With r2SCAN meta-GGA, we obtain for a substitutional P impurity at the As site (PAs) (next to 3 Ga and 3 Ti) in As3GaTi2 (space group P-6m2, hexagonal) (site fraction 1/12) a cell parameter a of 3.639 Å, a unit cell dimension c of 9.581 Å, an avg. dopant–NN distance (6 neighbors) of 2.562 Å and a per-atom volume change ΔV/V0 of -5.725 %. With HSE06 hybrid DFT, we obtain for Ge3S2Se2Sn2Te (space group Cm, monoclinic) a computed energy gap of 0.6 eV. Calculations on a two-dimensional crystal of S8Sn3V (space group P-3m1, trigonal) (1L) with PBE+D3(BJ) (remark: doubtful: the cell's symmetry or starting geometry may have kept it from a lower structure) yield a DOS near EF (about ±0.2 eV) of 0.330 states/eV per atom. With DFT-LDA, we obtain for a substitutional P impurity at the S site (PS) (site 1 of 5) in S5SeSn3 (space group P3m1, trigonal) (site fraction 1/20) (remark: doubtful: the moment doesn't fit the electron count, so bands are partly filled on this k-mesh) a computed largest energy gap near the Fermi level of 0.290 eV and a computed highest occupied to lowest unoccupied eigenvalue gap of 0.000 eV. With r2SCAN meta-GGA, we obtain for a substitutional Ge impurity at the N site (GeN) in AlN (space group F-43m, cubic) (site fraction 1/16) a cell spin magnetic moment of 0.999 μB and a largest single-site spin moment (m_max) of 0.301 μB. Calculations on a substitutional Zn impurity at the Li site (ZnLi) (6-fold site) in Li2MoO6Ti (space group R3, rhombohedral) (x_Zn = 12.5%) with DFT (PBE) yield a computed largest energy gap near the Fermi level of 2.491 eV and a computed highest occupied to lowest unoccupied eigenvalue gap of 0.000 eV. Calculations on a substitutional Te impurity at the Se site (TeSe) (next to 3 Mo) in MoS2Se2W (space group P3m1, trigonal) (site fraction 1/8) with PBE+D3(BJ) yield a substitutional energy of 0.8 eV. Calculations on a (100)-oriented FePdSi2Zr surface (space group I-4m2, tetragonal) (slab thickness = 3.9 Å) with DFT (PBE) (remark: doubtful) yield a surface energy per unit area of 1.9 J m-2. Calculations on a substitutional P impurity at the Te site (PTe) in ordered WSe1.5Te0.5 (space group P3m1, trigonal) (x_P = 25%) with HSE06 hybrid DFT yield a computed largest energy gap near the Fermi level of 0.852 eV and a computed highest occupied to lowest unoccupied eigenvalue gap of 0.000 eV. Calculations on the (110) surface of Ag (space group Fm-3m) (5.7 Å film) with DFT (PBEsol) yield a DOS at EF of 0.320 states/eV per atom. Calculations on a two-dimensional crystal of ordered Sb2Se0.5Te2.5 with r2SCAN+D4 yield a CBM depth below vacuum of 4.2 eV. Calculations on a substitutional S impurity at the Br site (SBr) in AsBr2RbSn2 (space group P-6m2, hexagonal) (site fraction 1/8) with DFT-LDA (remark: doubtful) yield a cell spin magnetic moment of 0.002 μB and a largest single-site spin moment (m_max) of 0.000 μB. Calculations on a slab model of the (001) surface of N5Ta3 (roughly 10 angstroms thick) with HSE06@PBE yield a computed energy gap of 2.4 eV. Calculations on ordered Hf0.25Ti0.75O2 (space group Immm, orthorhombic) with MACE-MPA-0 (machine-learned potential) yield a volume of 11 A^3/atom. With DFT (PBE), we obtain for a (110)-oriented F4InTi surface (space group P-43m, cubic) (slab thickness = 7.3 Å) (remark: doubtful: the cells may differ in a second way, such as a distortion that only some of them made, so their differences needn't come from the stated change) a CBM depth below vacuum of 2.8 eV. Calculations on Ba2SrCaTi4O12 (space group I4/mmm) with DFT (PBEsol) yield a volume of 12 A^3/atom. With DFT (PBE), we obtain for AgAl (space group R-3m, rhombohedral) a volume of 17 A^3/atom. With DFT (PBEsol), we obtain for a two-dimensional crystal of ordered WTe0.25S1.75 a mean nearest-neighbour (NN) spacing of 2.432 Å, a vertical height h between the lowest and highest atoms of 3.500 Å, a cell parameter a of 6.339 Å, a lattice parameter b of 11.53 Å, a Te–neighbour distance averaged over the 3 closest atoms of 2.769 Å and a S–neighbour distance averaged over the 3 closest atoms of 2.431 Å. Calculations on a substitutional Se impurity at the As site (SeAs) in ordered AlP0.75As0.25 (space group R3m, rhombohedral) (site fraction 1/4) with DFT (PBE) yield a cell parameter a of 3.929 Å, a unit cell dimension c of 38.45 Å, an avg. dopant–NN distance (4 neighbors) of 2.546 Å and a per-atom volume change ΔV/V0 of -0.381 %. With DFT (PBEsol), we obtain for a neutral N vacancy (VN) (site 4 of 4) in Hf2N7Ti5 (space group P-1, triclinic) (28 atoms/cell) a DOS near EF (about ±0.4 eV) of 0.408 states/eV per atom. Calculations on a substitutional Bi impurity at the Ti site (BiTi) in Se4SnTi (space group P3m1, trigonal) (site fraction 1/4) with MACE-MPA-0+D3(BJ) (machine-learned potential) yield a substitutional energy of 2.5 eV. Calculations on a two-dimensional crystal of tolbachite (Cl2Cu) (4-layer) with LDA+U yield a magnetization M of 0.3 μB per atom. With RPBE, we obtain for GaInLi3 (space group R3m, rhombohedral) (remark: without LO-TO splitting) a highest phonon wavenumber at q = 0 (without LO–TO splitting) of 360 1/cm. Calculations on a two-dimensional crystal of In4SSeTe2 (space group Pm, monoclinic) (1L) with DFT-LDA yield an ionization potential (IP) of 5.9 eV.